Calculated properties

formula, space group, system, method, remark, result
La₂Sc₃, R-3m, "zirconium incorporated on the scandium sublattice (Zr_Sc) (next to 3 La and 9 Sc), substitution level 1/21", hybrid DFT (HSE06), -, density of electronic states g(E) within roughly 0.4 eV on either side of the Fermi level 1.010 states/eV per atom
FeNi₆Al, P4/mmm, -, SOGGA11, -, density of electronic states g(E) within roughly 0.4 eV on either side of the Fermi level 0.913 states/eV per atom; spin polarisation in the vicinity of the Fermi level -24.90 %; largest single-site spin moment (m_max) 2.675 μB
Zr₂NiAu₃Al₂, P3m1, "titanium incorporated on the zirconium sublattice (Ti_Zr) (next to 6 Al, 7 Au and 1 Ni), 25% Ti substitution", BEEF-vdW, -, density of electronic states g(E) within roughly 0.4 eV on either side of the Fermi level 0.563 states/eV per atom
CsVS3, P-1, -, rev-vdW-DF2, -, density of electronic states g(E) within roughly 0.4 eV on either side of the Fermi level 0.354 states/eV per atom; spin polarisation in the vicinity of the Fermi level -9.74 %; largest single-site spin moment (m_max) 0.435 μB
CaY₂Ag₆, P6/mmm, "neutral missing yttrium atom (v_Y), 27 atoms/cell", vdW-DF-cx, -, density of electronic states g(E) within roughly 0.4 eV on either side of the Fermi level 0.546 states/eV per atom
LaScAl₂, P4/mmm, -, MS-PBEl, -, density of electronic states g(E) within roughly 0.4 eV on either side of the Fermi level 0.568 states/eV per atom
Sc3Zn2Ga, P4/mmm, "neutral Sc-on-Zn antisite, 24-atom cell", r2SCAN+D3(BJ)+SOC, -, density of electronic states g(E) within roughly 0.4 eV on either side of the Fermi level 0.875 states/eV per atom
Hf2V3Pt, R-3m, -, hybrid DFT (HSE06), -, density of electronic states g(E) within roughly 0.4 eV on either side of the Fermi level 0.578 states/eV per atom
Zr₃TaSe₈, -, "phosphorus incorporated on the selenium sublattice (P_Se) (site 4 of 4) in a sheet, 4.17% P substitution", mBEEF, -, density of electronic states g(E) within roughly 0.4 eV on either side of the Fermi level 0.295 states/eV per atom
CrPd₄Au₄, I4/mmm, "neutral chromium on the palladium site (Cr_Pd), 27 atoms/cell", DFT-PBEsol, not the ground state, density of electronic states g(E) within roughly 0.4 eV on either side of the Fermi level 0.802 states/eV per atom; spin polarisation in the vicinity of the Fermi level 50.12 %; cell spin magnetic moment 14.32 μB; largest single-site spin moment (m_max) 3.339 μB
BaAgZn₂, R-3m, "neutral boron interstitial (Bᵢ), 32 atoms/cell", DFT (r2SCAN), -, density of electronic states g(E) within roughly 0.4 eV on either side of the Fermi level 0.549 states/eV per atom
TaNb2N3, P-3m1, "Bi substituting for Nb (site 1 of 2), 1 in 16", optB88-vdW, -, density of electronic states g(E) within roughly 0.4 eV on either side of the Fermi level 0.241 states/eV per atom
Zr₂S₃, R-3, "hafnium incorporated on the zirconium sublattice (Hf_Zr) (site 2 of 3), substitution level 1/16", hybrid DFT (HSE06), -, density of electronic states g(E) within roughly 0.4 eV on either side of the Fermi level 0.322 states/eV per atom
Pd₇Ag, Fm-3m, -, DFT-PBEsol, -, density of electronic states g(E) within roughly 0.4 eV on either side of the Fermi level 1.366 states/eV per atom
CoPd2Ni2, I4/mmm, "neutral Pd vacancy, 25-atom cell", DFT-PBEsol, -, density of electronic states g(E) within roughly 0.4 eV on either side of the Fermi level 1.369 states/eV per atom; spin polarisation in the vicinity of the Fermi level -67.36 %; cell spin magnetic moment 19.32 μB; largest single-site spin moment (m_max) 1.977 μB
SrMg₄Pd₂, P4₂/mnm, "neutral missing palladium atom (v_Pd), 28 atoms/cell", SG4, -, density of electronic states g(E) within roughly 0.4 eV on either side of the Fermi level 0.451 states/eV per atom
Ti₂CSi, P6₃/mmc, "gallium incorporated on the silicon sublattice (Ga_Si), substitution level 1/8", DFT-PBEsol, -, density of electronic states g(E) within roughly 0.4 eV on either side of the Fermi level 0.365 states/eV per atom
Mg₄NiCu, P4/mcc, "lithium incorporated on the magnesium sublattice (Li_Mg), 12.5% Li substitution", M11-L, -, density of electronic states g(E) within roughly 0.4 eV on either side of the Fermi level 0.390 states/eV per atom
KNp₂Se₆, Immm, "barium incorporated on the potassium sublattice (Ba_K), substitution level 1/4", DFT-PBEsol, -, density of electronic states g(E) within roughly 0.4 eV on either side of the Fermi level 1.364 states/eV per atom; spin polarisation in the vicinity of the Fermi level 93.52 %; largest single-site spin moment (m_max) 3.131 μB
Ba₈Pt₂Pd₃, C2/m, "neutral platinum on the palladium site (Pt_Pd) (site 2 of 2), 26 atoms/cell", HISS, -, density of electronic states g(E) within roughly 0.4 eV on either side of the Fermi level 0.451 states/eV per atom
Fe2Co4PdPt5, Cm, -, DFT-PBEsol, -, density of electronic states g(E) within roughly 0.4 eV on either side of the Fermi level 1.091 states/eV per atom; spin polarisation in the vicinity of the Fermi level -49.53 %; largest single-site spin moment (m_max) 2.812 μB
β-Mn-type Mo₃Co₂N, -, "neutral missing nitrogen atom (v_N), 24 atoms/cell", DFT-PBEsol, -, density of electronic states g(E) within roughly 0.4 eV on either side of the Fermi level 1.045 states/eV per atom; spin polarisation in the vicinity of the Fermi level -25.32 %; cell spin magnetic moment 6.824 μB; largest single-site spin moment (m_max) 1.019 μB
Ti₃TaWC₅, R3m, "neutral tantalum on the titanium site (Ta_Ti) (site 3 of 3), 40 atoms/cell", DFT-PBEsol, -, density of electronic states g(E) within roughly 0.4 eV on either side of the Fermi level 0.286 states/eV per atom
RhSn2, I4/mcm, "As substituting for Sn, 6.25% As", hybrid DFT (HSE06), -, density of electronic states g(E) within roughly 0.4 eV on either side of the Fermi level 0.316 states/eV per atom